## product complex of the gas-phase ligand exchange Ru(Me-amd)2(CO)2 + SiH(CH3)3 → RuH(Me-amd)(CO)2 + Si(CH3)3(N(C(CH3)(NCH3))(CH3)), singlet; Me-amd: N,N'-dimethylacetamidinate
PW6B95-D3(BJ)//ωB97X-D3(BJ) results
remark: not checked against measurements
H_rel (298 K, separated reactants as zero): -60.1 kJ mol⁻¹

## TS of the ligand exchange AlH(CH3)2(g) + SiH4(g) → AlH2(CH3)(g) + SiH3CH3(g), singlet pathway
ωB97X-D3(BJ) results
d(Si–C) of the forming bond: 2.24 angstrom
Mayer bond order (MBO) of the Si–C bond being formed: 0.55

## C (Fd-3m), O on C's site next to S on C's site, charge +1, spin 1/2, about Cs symmetry, nucleus: C with 3 C at 1.48 to 1.50 Å, with the most spin
r²SCAN on HSE06 geometries results
remark: in a test radical the isotropic part was over 25% off the all-electron value
carbon-13 contact hyperfine coupling: 223 MHz
axial component b of the carbon-13 hyperfine tensor (A∥ = a + 2b): 79.3 MHz

## gaseous MgCpPh, name: (cyclopentadienyl)(phenyl)magnesium
ωB97M-V without VV10//ωB97X-D3(BJ) results
remark: not checked against measurements
mean static electronic polarizability volume α′: 21.6 Å³

## monoclinic zirconium dioxide, nitrogen interstitial, net spin moment: 1 μB for charge -2, 0 μB for charge -3
HSE06 hybrid DFT results
remark: one charge is never the lowest (negative U)
total mass-weighted distortion ΔQ (-2/-3): 5.56 amu^½ Å
max. atomic displacement, -2/-3: 0.45 angstrom

## CH3/Si-covered δ-Ni2Si(100) (b < a < c, Ni-terminated, 13.4 Si/nm²), A = 1.05 nm²
rev-vdW-DF2 results
remark: this method missed its lab check on clean surfaces; the surface itself rearranges
adsorption energy (negative values indicate binding): -3.00 eV
ΔΔE_ads vs. clean surface (positive = weaker binding): -0.82 eV

## in-plane diffusion of H in the Σ3 (112)/[1-10] symmetric tilt GB of BCC Mo
RPBE results
remark: the same calculation in r2SCAN missed its lab check
E(substitutional H) − E(most stable H state there): 2.01 eV
relative energy of interstitial H, referenced to the most stable H state there: 0.00 eV

## fluorinated monoclinic ZrO2(-111), with 18.0 F per nm², reaction Zr(CF3COO)3* + F* + CF3COOH(g) → Zr(CF3COO)4* + HF(g) at a top Zr atom (originally bonded to 6 F; already out on the surface, 6.4 Å from its lattice site), in a rebuilt form of the surface, 1.33 nm² cell
RPBE//r²SCAN+rVV10 results
remark: not checked against measurements; crowded by its periodic images; includes a rearrangement of the surface; the surface has many rebuilt forms, and lower ones may exist; the surface is metastable, as it has a lower form
reaction energy of the ligand's uptake: 0.95 eV

## aqueous cleavage of the Si-Sb bond of SiF3-SbH2 (a cluster model of antimony-doped silicon) by HF, extra explicit waters: 3, etchant: 1 M, mechanism: associative
ωB97M-V/C-PCM//B3LYP-D4 results
remark: this method missed its lab check
Gibbs free energy of the product complex relative to the separated reactants at 25 °C: -61.5 kJ mol⁻¹

## aqueous [Sb(C2H3O2)(OH)5]⁻ ion, octahedral, singlet, ligand bound by 1 carboxyl O; ligand, in any protonation state: acetate
ωB97M-V/SMD//B3LYP-D4 with 12 explicit outer waters results
net IAO charge on the outer-sphere waters: -0.23 e

## C_Si defect near the polar-face SiO2/4H-SiC interface, 1.3 Å from the C-face 4H-SiC (000-1) interface (interface 2) into the amorphous SiO2, bonded to 4 O
TASK results
remark: one site in one model; a metastable level in HSE06; involves a charge that breaks a bond of the interface's own; the same calculation in HSE06 missed its lab check
E(0/-1) − E_V in terms of the 4H-SiC valence band edge: 1.54 eV

## ferroelectric orthorhombic hafnia, tungsten substituting for hafnium, net spin moment: 1 μB for charge -3, 0 μB for charge -4
HSE06 + one-dimensional multiphonon theory results
remark: the repulsion is overstated; such values missed their lab check badly, and real capture can be far faster
direct multiphonon-emission cross section for conduction-band electron capture at 300 K, q = -3: 2.2e-20 cm²
direct multiphonon-emission cross section for conduction-band electron capture at 150 K, q = -3: 4e-22 cm²
direct multiphonon-emission cross section for conduction-band electron capture at 450 K, q = -3: 1.5e-19 cm²
direct multiphonon electron capture coefficient at 300 K for the defect in charge state -3: 1.8e-13 cm³/s
thermal activation energy of σ_n near 300 K, electron capture at q = -3: 0.13 eV

## reaction Ru(C2H5)Cp(CO)2* → Ru(C2H5)Cp(CO)* + CO* on Ru(10-15) precovered with 8.9 CO per nm², A = 1.69 nm²
r²SCAN+rVV10//rev-vdW-DF2 results
remark: the same calculation in rev-vdW-DF2 missed its lab check on clean surfaces' barriers; any barrier to entering the layer is left out
E_a,app (from the gas-phase reactant): -2.21 eV

## 4H-SiC (P63mc), C on Si's site next to Mg on Si's site, on the quasi-cubic site of Si and the quasi-cubic site of Si, net spin 1 μB at charge -1 and 0 μB at charge -2
DD-r²SCAN results
remark: such values missed their lab check
vertical photoluminescence energy for electron capture at charge -1: 1.33 eV
vertical photoionization energy for electron emission from charge state -2: 2.23 eV
classical (Franck-Condon) emission energy for radiative hole capture at charge -2: 1.27 eV
vertical absorption energy for exciting a valence band electron to the defect at charge -1: 2.17 eV

## amorphous In-Ga-Zn oxide (In:Ga:Zn = 2:1:3), O atom (bonded to 1 In and 2 Zn; to 1 In and 3 Zn without the defect; 3.12 Å from the defect) at an O vacancy holding one H (charge -1; as H on metal; the missing O was bonded to 2 In and 2 Zn; nearest metals In at 1.4 Å, In at 2.3 Å, Zn at 2.4 Å, Zn at 3.1 Å and Zn at 3.1 Å)
HSE06 on r²SCAN geometries results
remark: such values missed their lab check; a learned potential made the glass; it may ionize in a larger cell; metals trap two of the electrons, and in HSE06 such forms are almost never as stable as charge +1
¹⁷O quadrupolar coupling constant C_Q: 5.01 MHz

## dissociation of adsorbed SiH2I2 into SiH2I* and I* on Si-terminated WSi2(112) (tetragonal phase) bearing 4.8 CH3 per nm², A = 1.24 nm²
optB88-vdW//rev-vdW-DF2 results
remark: not checked against measurements; the surface itself rearranges
reaction energy for separately adsorbed reactants and products: -0.05 eV

## amorphous In-Ga-Zn-O (In:Ga:Zn = 5:1:6), Zn atom (bonded to 4 O; 3.64 Å from the defect) at an O vacancy (charge +2; the missing O was bonded to 2 In and 2 Zn; nearest metals Zn at 2.1 Å, In at 2.2 Å, In at 2.3 Å, Zn at 2.4 Å and Zn at 3.2 Å)
r2SCAN meta-GGA results
remark: not checked against measurements; a learned potential made the glass; without the cell's charged background, about 0.2 eV higher per unit of positive charge; with the core hole its sign may differ
initial-state Zn 1s core-level binding energy shift relative to the Zn average in the defect-free film: 0.05 eV
initial-state Zn 1s core-level shift (CLS) from the same atom's binding energy in the pristine structure: 0.12 eV

## hydroxylated rutile SnO2(110) (4.7 terminal OH nm⁻², 4.7 bridging OH nm⁻²), reaction O-H* + SnMe4 → O-SnMe3* + CH4 (first ligand exchange), surface supercell of 1.29 nm²
rev-vdW-DF2//r²SCAN+rVV10 results
remark: not checked against measurements; sensitive to the slab's thickness
adsorption energy of the reactant before it reacts (negative values mean binding): -0.38 eV
ΔE_rxn from the separated reactants to the separated products: -0.91 eV
product-complex energy relative to the separated reactants (products adsorbed, not yet desorbed): -1.08 eV
product desorption energy: 0.17 eV

## an O vacancy near the interface of amorphous HfO2 on amorphous SiO2, 1.3 Å into the amorphous HfO2 from interface 2, total charge 0, reaction: the O vacancy + H2 → 2 H on its cations
RPBE results
remark: one path at one site in one model; not checked against measurements
E_a,fwd: 0.14 eV
barrier height for the reverse reaction: 2.01 eV
ΔE = E_final − E_initial: -1.88 eV

## bilayer of HfSSe (S-Hf-Se from the bottom) sliding from AbC AcB to AbC BaC stacking, site letters run upward through the stack, cations lowercase and anions uppercase
r²SCAN+rVV10 results
cell parameter a (kept at the isolated-layer value): 3.687 angstrom

## zinc-blende boron nitride, native boron interstitial, net spin moment: 0 μB for charge +3, 1 μB for charge +2
HISS results
remark: one charge is never the lowest (negative U); one vibration describes it poorly; such values missed their lab check
Huang–Rhys factor in charge state +3, starting from the geometry of charge state +2: 22
accepting-mode phonon energy ħΩ for charge state +3, along the +3/+2 configuration coordinate: 101 meV
accepting-mode phonon energy ħΩ for charge state +2, along the +3/+2 configuration coordinate: 79 meV
emission bandwidth at 0 K for hole capture by a center of charge +2: 0.61 eV

## HfOF2 in amorphous form, reaction Hf* + 4 F* + C2H6(g) → Hf vacancy + HfF3(C2H5)(g) + HF(g) at a top Hf atom (originally bonded to 6 F), cell area 1.39 nm²
ωB97M-V//r²SCAN+rVV10 results
remark: r2SCAN+rVV10 missed its lab check on which materials etch; one site of one small amorphous model
total reaction energy per atom removed: 5.36 eV

## α-AlF3(01-12) decorated with a single added AlF3 unit, ligand transfer F* + Al(NMe2)3 → NMe2* + AlF(NMe2)2, which hands NMe2 to the added Al atom (originally bonded to 5 F), cell area 1.92 nm²
RPBE//r²SCAN+rVV10 results
remark: not checked against measurements; the product has a lower form
reaction energy from the most stable bound state found to the separated products: 1.12 eV

## a shorted capacitor of polar (Pca21) Hf0.5Zr0.5O2 (111) between Rh(111) electrodes, 6 cation planes thick, ordered alloy, fcc Rh strained to fit the film, abrupt single-domain model, polarization counted from cubic fluorite, with 1/2 O added and 1/2 H added for each outermost cation at its top interface, polarized away from the top interface
r²SCAN+rVV10 results
remark: the same calculation in HSE06 missed its lab check
conduction-band offset from the electrode Fermi level (P away from the interface): 2.28 eV
electron SBH at the interface on the head side of the polarization vector: 2.22 eV
hole SBH at the interface on the tail side of the polarization vector: 2.33 eV
p-type SBH (polarization into the interface): 2.39 eV

## solid Cr(C12H20N)2 (C12H20N has SMILES CC(C)(C)c1ccc(C(C)(C)C)[n-]1), crystal of discrete molecules packed in P-421c, 4 f.u. in the primitive cell
rev-vdW-DF2 results
remark: this method missed its lab check on differences between like compounds; this functional's sublimation energies depend on the pseudopotentials
static sublimation energy without vibrational contributions: 133.0 kJ mol⁻¹
sublimation enthalpy at 298 K, estimated as the static lattice energy magnitude minus 2RT: 128.1 kJ mol⁻¹
E_coh (relative to isolated molecules at the in-crystal geometry): 135.7 kJ mol⁻¹
energy of the gas-phase optimised molecule relative to the isolated molecule in its crystal conformation: -2.7 kJ mol⁻¹

## amorphous In-Ga-Zn-O (In:Ga:Zn = 5:1:3), Ga atom (neighbours O at 1.89, 1.91, 1.98 and 2.11 Å; H at 1.61 Å; nearest metal In at 2.99 Å; 1.61 Å from the defect) at an O vacancy with one H 3.8 Å away (charge -1; as H on metal; the missing O was bonded to 1 Ga and 2 Zn; the metals nearest to the vacant site are In at 1.6 Å, In at 1.8 Å, Zn at 1.9 Å, Zn at 3.5 Å and In at 3.6 Å)
HSE06 on r²SCAN geometries results
remark: such values missed their lab check; a learned potential made the glass; it may ionize in a larger cell; metals trap two of the electrons, and in HSE06 such forms are almost never as stable as charge +1
C_Q(⁷¹Ga): 10.5 MHz
quadrupolar asymmetry: 0.80

## reaction Al(Cp)* → Al* + (Cp)* on Al/Ru-terminated RuAl(110)
harmonic transition-state theory on optB88-vdW//rev-vdW-DF2 results
remark: the same calculation in rev-vdW-DF2 missed its lab check on barriers; an adsorbate's ring lies on the surface, and has nearly left its metal
base-10 logarithm of the forward reaction rate constant in s⁻¹ at 200 °C: 10.8
base-10 logarithm of the forward reaction rate constant in s⁻¹ at 300 °C: 11.3
base-10 logarithm of the forward reaction rate constant in s⁻¹ at 400 °C: 11.7

## amorphous In-Ga-Zn-O (In:Ga:Zn = 3:1:1), In atom (neighbours O at 2.06, 2.07, 2.29, 2.40 and 2.49 Å; H at 1.83 Å; nearest metal Ga at 2.99 Å; 1.83 Å from the defect) at interstitial H (charge -1; as H on metal; nearest metals In at 1.8 Å, In at 2.3 Å, In at 2.7 Å, In at 3.0 Å and Ga at 3.2 Å)
HSE06 on r²SCAN geometries results
remark: such values missed their lab check, which had only other elements; a learned potential made the glass; usually not the lowest form at this charge
¹¹⁵In quadrupole coupling C_Q (eQV_zz/h): 357 MHz
quadrupolar asymmetry: 0.81

## reaction of H2PO4⁻ with Si(OH)2-O in the Si(OH)2O(SiH2O)4 ring (cluster model of SiO2) in aqueous solution, breaking the Si-O bond, extra explicit waters: 3, etchant: 1 M, mechanism: associative
PBE0-D3(BJ)/SMD//B3LYP-D4 results
remark: this method missed its lab check
ΔG‡(25 °C, largest rise from reactants or any earlier minimum): 49.8 kJ mol⁻¹
log10(k_Eyring/s⁻¹) per bond at 25 °C with 1 mol/L etchant: 4.1

## Al7BN8 (Cm, no. 8), tungsten substituting for boron, atomically ordered alloy, each species in equilibrium with its pure elemental phase
HSE06 hybrid DFT results
remark: a hybrid suits this metal reservoir poorly; not checked against measurements
E_form at the VBM (q = -1): 7.37 eV

## interstitial H near the interface of Al2O3 on In0.5Ga0.5As(110), 8.0 Å into the In0.5Ga0.5As from interface 2, the lower (110) face of In0.5Ga0.5As against Al2O3, bonded to 1 As at charge +1, bonded to 1 Ga at charge -1
HSE06 hybrid DFT results
remark: one site in one model; one charge is only metastable; its depth differs with its charge; this method missed its lab check; includes rebonding
mass-weighted distortion ΔQ (+1/-1): 11.5 amu^½ Å

## gaseous SiCl2(NiPr2), name: dichloro(diisopropylamido)silicon
binary-encounter-Bethe (BEB) theory on G0W0 levels//ωB97X-D3(BJ) results
remark: not checked against measurements
total electron-impact ionization cross section Q_ion(8 eV): 0.0142 Å²
total electron-impact ionization cross section Q_ion(10 eV): 0.353 Å²
total electron-impact ionization cross section Q_ion(12 eV): 0.982 Å²
total electron-impact ionization cross section Q_ion(15 eV): 4.00 Å²
total electron-impact ionization cross section Q_ion(20 eV): 10.9 Å²
total electron-impact ionization cross section Q_ion(30 eV): 20.6 Å²